Calculated properties

1. SrCrAsO₆ (space group P312): r2SCAN+U maximum phonon frequency 749 1/cm, highest LO phonon frequency at Γ 741 1/cm, mean phonon frequency 395 1/cm, Debye temperature Θ_D based on the mean phonon frequency ⟨ω⟩ 759 K, largest phonon band gap 26 1/cm, phonon zero-point energy E_ZP 73.5 meV/atom
2. RbScO₂ (space group R-3m): r2SCAN meta-GGA highest LO frequency of the IR-active modes 601 1/cm